{"compound": "AuBi2Sb2", "space_group": "Aea2", "method": "RPBE", "D(E) averaged from about 0.2 eV below to about 0.2 eV above EF [states/eV per atom]": 0.429}